Formula & Space group & Theory & Result \\
\hline
CaBeO2 & I-42d & r2SCAN & modulus of rigidity 56 GPa; elastic modulus (E) 149 GPa \\
La5Rh3Se2 & Cmmm & r2SCAN & volume 27 A^3/atom \\
PbAuInO5 & P3m1 & r2SCAN+rVV10 & E_f -0.9 eV atom⁻¹ \\
NaSrNbVO6 & I4122 & r2SCAN & total magnetic moment per atom 0.1 Bohr magnetons per atom \\